Formula & Case & Theory & Remark & Result \\
\hline
polar Pca2₁ HfO2 containing Lu on 6.25% of cation sites together with compensating O-site vacancies on 1.56% of O sites & Hf30Lu2O63 SQS (one configuration), (001) film strained biaxially by -2%, collective polarization reversal, o-t-o path & LDA & not checked against measurements & ferroelectric switching barrier 55.8 meV per formula unit; relative energy of the reversed state (initial state = 0, dopants not redistributed) 12.3 meV per formula unit; spontaneous polarisation along c, taken as half the switched charge 57.1 μC/cm² \\
polar orthorhombic (Pca21) Hf0.5Zr0.5O2 with Ca on 3.12% of the cation sites and W on 3.12% of the cation sites & stress-free, one quasi-random Hf15Zr15CaWO64 cell, uniform polarization reversal with the polar and spacer layers swapping roles & HSE06 on r2SCAN+rVV10 geometries & not checked against measurements & ferroelectric switching barrier 46.4 meV per formula unit \\
polar orthorhombic (Pca21) HfO2 with uncompensated vacancies on 3.12% of the O sites & (111) film at 0% biaxial strain, Hf32O62 cell, lowest unconstrained path found for polarization reversal in 32 formula units & LDA & not checked against measurements; a path that begins at a vacancy wasn't tried & ferroelectric switching barrier 52.6 meV per formula unit \\
polar Pca2₁ Hf0.5Zr0.5O2 containing Er on 6.25% of cation sites together with compensating O-site vacancies on 1.56% of O sites & (111) thin film, in-plane biaxial strain +2%, one Hf15Zr15Er2O63 quasirandom supercell, homogeneous ferroelectric switching along the polar/spacer layer-exchange path & PBEsol & not checked against measurements & ferroelectric switching barrier 26.7 meV per formula unit; relative energy of the reversed state (initial state = 0, dopants not redistributed) 8.2 meV per formula unit; spontaneous polarisation along c, taken as half the switched charge 43.5 μC/cm² \\
wurtzite-structure AlN containing 8.33 at.% zinc and 8.33 at.% hafnium relative to total cations & uniform switching path through layered-hexagonal, (0001) film, ε_biax = 0%, one quasirandom Al40Zn4Hf4N48 cell & r2SCAN+rVV10 & not checked against measurements & ferroelectric switching barrier 358.6 meV per formula unit; relative energy of the reversed state (initial state = 0, dopants not redistributed) 2.0 meV per formula unit; spontaneous polarisation along c, taken as half the switched charge 125.7 μC/cm² \\
polar orthorhombic (Pca21) ZrO2 with Sn on 6.25% of the cation sites & (111) film at +2% biaxial strain, one quasi-random Zr30Sn2O64 cell, uniform polarization reversal with oxygen crossing the cation planes, through Pbcm & r2SCAN & not checked against measurements & ferroelectric switching barrier 172.7 meV per formula unit; relative energy of the reversed state (initial state = 0, dopants not redistributed) 6.7 meV per formula unit; spontaneous polarisation along c, taken as half the switched charge 76.9 μC/cm² \\
polar orthorhombic (Pca21) HfO2 with Gd on 12.5% of the cation sites and F on 6.25% of the anion sites & stress-free, one quasi-random Hf28Gd4O60F4 cell, uniform polarization reversal through the tetragonal structure & LDA & not checked against measurements & ferroelectric switching barrier 75.4 meV per formula unit; relative energy of the reversed state (initial state = 0, dopants not redistributed) 32.3 meV per formula unit; spontaneous polarisation along c, taken as half the switched charge 49.9 μC/cm² \\
wurtzite GaN with Gd on 33.3% of the cation sites & (0001) film at +3% biaxial strain, one quasi-random Ga32Gd16N48 cell, uniform polarization reversal through the layered hexagonal structure & r2SCAN & not checked against measurements & ferroelectric switching barrier 249.8 meV per formula unit; relative energy of the reversed state (initial state = 0, dopants not redistributed) -0.2 meV per formula unit \\
wurtzite-structure AlN containing 12.5 at.% indium and 12.5 at.% gadolinium relative to total cations & zero external stress, single Al36In6Gd6N48 SQS cell, lowest-lying free (unconstrained) switching path found, 48-f.u. cell & r2SCAN & not checked against measurements & ferroelectric switching barrier 69.1 meV per formula unit \\
wurtzite-type GaN with indium substituted on 8.33% of the cation sites & uniform switching path through layered-hexagonal, (0001) film, ε_biax = -2%, one quasirandom Ga44In4N48 cell & r2SCAN+rVV10 & not checked against measurements & ferroelectric switching barrier 666.5 meV per formula unit; relative energy of the reversed state (initial state = 0, dopants not redistributed) 0.0 meV per formula unit; spontaneous polarisation along c, taken as half the switched charge 139.9 μC/cm² \\
polar orthorhombic (Pca21) Hf0.25Zr0.75O2 with Gd on 6.25% of the cation sites and compensating vacancies on 1.56% of the O sites & stress-free, one quasi-random Zr23Hf7Gd2O63 cell, lowest unconstrained path found for polarization reversal in 32 formula units & HSE06 on r2SCAN+rVV10 geometries & not checked against measurements & ferroelectric switching barrier 31.5 meV per formula unit \\
polar Pca2₁ HfO2 containing Ho on 12.5% of cation sites together with compensating O-site vacancies on 3.12% of O sites & zero stress, single Hf28Ho4O62 SQS, homogeneous polarization switching via the tetragonal phase & PBEsol & not checked against measurements & ferroelectric switching barrier 37.4 meV per formula unit; relative energy of the reversed state (initial state = 0, dopants not redistributed) 33.1 meV per formula unit; spontaneous polarisation along c, taken as half the switched charge 38.2 μC/cm² \\
polar Pca2₁ HfO2 containing Be on 3.12% of cation sites together with compensating O-site vacancies on 1.56% of O sites & (111) thin film, in-plane biaxial strain 0%, one Hf31BeO63 quasirandom supercell, homogeneous ferroelectric switching along the Pbcm path in which O²⁻ penetrates the cation planes & HSE06 on r2SCAN+rVV10 geometries & not checked against measurements & ferroelectric switching barrier 203.1 meV per formula unit \\
wurtzite-structure GaN containing 8.33 at.% beryllium and 8.33 at.% germanium relative to total cations & zero external stress, single Ga40Be4Ge4N48 SQS cell, lowest-lying free (unconstrained) switching path found, 48-f.u. cell & LDA & not checked against measurements & ferroelectric switching barrier 111.7 meV per formula unit \\
polar Pca2₁ HfO2 containing Gd on 6.25% of cation sites together with compensating O-site vacancies on 1.56% of O sites & (001) thin film, in-plane biaxial strain +1%, one Hf30Gd2O63 quasirandom supercell, homogeneous ferroelectric switching along the polar/spacer layer-exchange path & HSE06 on r2SCAN+rVV10 geometries & not checked against measurements; may be too low, as this method's own top may lie elsewhere & ferroelectric switching barrier 25.0 meV per formula unit \\
wurtzite-type BeO with zinc substituted on 25% of the cation sites & zero external stress, single Be36Zn12O48 SQS cell, lowest-lying free (unconstrained) switching path found, 48-f.u. cell & r2SCAN+rVV10 & not checked against measurements & ferroelectric switching barrier 57.1 meV per formula unit \\
wurtzite AlN with Mg on 8.33% of the cation sites and V on 4.17% of the cation sites & stress-free, one quasi-random Al42Mg4V2N48 cell, lowest unconstrained path found for polarization reversal in 48 formula units & PBEsol & not checked against measurements & ferroelectric switching barrier 81.7 meV per formula unit \\
polar orthorhombic (Pca21) ZrO2 with Ho on 6.25% of the cation sites and compensating vacancies on 1.56% of the O sites & stress-free, one quasi-random Zr30Ho2O63 cell, uniform polarization reversal with oxygen crossing the cation planes, through Pbcm & PBEsol & not checked against measurements & ferroelectric switching barrier 135.9 meV per formula unit; relative energy of the reversed state (initial state = 0, dopants not redistributed) 2.4 meV per formula unit; spontaneous polarisation along c, taken as half the switched charge 66.3 μC/cm² \\
polar Pca2₁ Hf0.5Zr0.5O2 containing Lu on 6.25% of cation sites together with compensating O-site vacancies on 1.56% of O sites & (111) thin film, in-plane biaxial strain +2%, one Hf15Zr15Lu2O63 quasirandom supercell, homogeneous ferroelectric switching along the Pbcm path in which O²⁻ penetrates the cation planes & LDA & not checked against measurements & ferroelectric switching barrier 165.3 meV per formula unit; relative energy of the reversed state (initial state = 0, dopants not redistributed) -4.2 meV per formula unit; spontaneous polarisation along c, taken as half the switched charge 69.2 μC/cm² \\
wurtzite GaN with Zn on 16.7% of the cation sites and Ge on 16.7% of the cation sites & stress-free, one quasi-random Ga32Zn8Ge8N48 cell, lowest unconstrained path found for polarization reversal in 48 formula units & LDA & not checked against measurements & ferroelectric switching barrier 107.8 meV per formula unit \\
wurtzite-type Al0.67Sc0.33N with yttrium substituted on 16.7% of the cation sites & (0001) film, +2% biaxial strain, one Al24Sc16Y8N48 SQS, lowest-barrier unconstrained switching path found, 48 f.u. & HSE06 on r2SCAN+rVV10 geometries & not checked against measurements & ferroelectric switching barrier 28.9 meV per formula unit \\
orthorhombic Pca2₁ Hf0.5Zr0.5O2 & (011) film, +3% biaxial strain, one Hf16Zr16O64 SQS, lowest-barrier unconstrained switching path found, 32 f.u. & LDA & not checked against measurements; the path passes a structure below both polar states & ferroelectric switching barrier 17.9 meV per formula unit \\
polar orthorhombic (Pca21) Hf0.5Zr0.5O2 with Sr on 3.12% of the cation sites and compensating vacancies on 1.56% of the O sites & (111) film at +3% biaxial strain, one quasi-random Zr16Hf15SrO63 cell, uniform polarization reversal with the polar and spacer layers swapping roles & r2SCAN+rVV10 & not checked against measurements & ferroelectric switching barrier 54.7 meV per formula unit; relative energy of the reversed state (initial state = 0, dopants not redistributed) 7.3 meV per formula unit; spontaneous polarisation along c, taken as half the switched charge 40.5 μC/cm²; P_s along the film normal 22.8 μC/cm² \\
Pca21-phase ZrO2 doped with 3.12% La and 3.12% Sc (cation-site basis) and containing 1.56% compensating O vacancies (O-site basis) & all stresses relaxed to zero, one SQS model Zr30LaScO63, homogeneous (not domain-wall) switching with polar and spacer layers swapped & LDA & not checked against measurements & ferroelectric switching barrier 35.6 meV per formula unit; relative energy of the reversed state (initial state = 0, dopants not redistributed) 18.7 meV per formula unit; spontaneous polarisation along c, taken as half the switched charge 50.6 μC/cm² \\